At the a fit to the RPA's screening (on r2SCAN's bands) level, MoO2(NO3)2 (space group P21/c) shows an inverse range of the screening of 1.32 Å⁻¹.
At the a fit to the RPA's screening (on r2SCAN's bands) level, inverse spinel Zn2SnO4 (space group Imma) shows an inverse range of the screening of 1.42 Å⁻¹.
According to a fit to the RPA's screening (on r2SCAN's bands), Al$_{5}$C$_{3}$N (space group P6$_{3}$/mmc) has an inverse range of the screening of 1.33 Å⁻¹.
At the a fit to the RPA's screening (on r2SCAN's bands) level, Sc$_{2}$GeTe$_{4}$ (space group Fd-3m) shows an inverse range of the screening of 1.14 Å⁻¹.
According to a fit to the RPA's screening (on r2SCAN's bands), rhombohedral K2Sn2O3 (space group R-3m) has an inverse range of the screening of 1.19 Å⁻¹.
According to a fit to the RPA's screening (on r2SCAN's bands), K$_{2}$ZrO$_{3}$ (space group Pnma) has an inverse range of the screening of 1.35 Å⁻¹.
At the a fit to the RPA's screening (on r2SCAN's bands) level, inverse spinel Mg$_{2}$TiO$_{4}$ (space group Imma) shows an inverse range of the screening of 1.40 Å⁻¹.
According to a fit to the RPA's screening (on r2SCAN's bands), SrLaGaO$_{4}$ (space group P2$_{1}$2$_{1}$2$_{1}$) has an inverse range of the screening of 1.40 Å⁻¹.
According to a fit to the RPA's screening (on r2SCAN's bands), Li2TeS3 (space group P21/c) has an inverse range of the screening of 1.20 Å⁻¹.
At the a fit to the RPA's screening (on r2SCAN's bands) level, orthorhombic BaSi$_{2}$ shows an inverse range of the screening of 1.16 Å⁻¹.
According to a fit to the RPA's screening (on r2SCAN's bands), ordered Ga$_{0.75}$Al$_{0.25}$P (space group I-42m) has an inverse range of the screening of 1.23 Å⁻¹.
At the a fit to the RPA's screening (on r2SCAN's bands) level, BiAuO2 (space group C2/c) shows an inverse range of the screening of 1.25 Å⁻¹.
According to a fit to the RPA's screening (on r2SCAN's bands), MgHgSn2As4 (space group I-4) has an inverse range of the screening of 1.14 Å⁻¹.
According to a fit to the RPA's screening (on r2SCAN's bands), mullite-type Bi$_{2}$Ga$_{4}$O$_{9}$ has an inverse range of the screening of 1.36 Å⁻¹.
At the a fit to the RPA's screening (on r2SCAN's bands) level, Be2SnSiP4 (space group I-4) shows an inverse range of the screening of 1.26 Å⁻¹.
At the a fit to the RPA's screening (on r2SCAN's bands) level, Sc$_{6}$MoO$_{12}$ (space group R-3) shows an inverse range of the screening of 1.44 Å⁻¹.
According to a fit to the RPA's screening (on r2SCAN's bands), GaNbO$_{4}$ (space group C2/m) has an inverse range of the screening of 1.39 Å⁻¹.
According to a fit to the RPA's screening (on r2SCAN's bands), monoclinic ZrO2 (space group P21/c) has an inverse range of the screening of 1.47 Å⁻¹.
At the a fit to the RPA's screening (on r2SCAN's bands) level, MgZn3O4 (space group Pm-3m) shows an inverse range of the screening of 1.49 Å⁻¹.
At the a fit to the RPA's screening (on r2SCAN's bands) level, B1 MgS shows an inverse range of the screening of 1.28 Å⁻¹.
According to a fit to the RPA's screening (on r2SCAN's bands), Ga$_{3}$AsTe$_{2}$Se (space group Cm) has an inverse range of the screening of 1.18 Å⁻¹.
At the a fit to the RPA's screening (on r2SCAN's bands) level, Zn2AsN3 (space group Cmc21) shows an inverse range of the screening of 1.43 Å⁻¹.
According to a fit to the RPA's screening (on r2SCAN's bands), SrCd$_{2}$As$_{2}$ (space group P-3m1) has an inverse range of the screening of 1.21 Å⁻¹.
At the a fit to the RPA's screening (on r2SCAN's bands) level, CdBeTe$_{2}$ (space group Pna2$_{1}$) shows an inverse range of the screening of 1.18 Å⁻¹.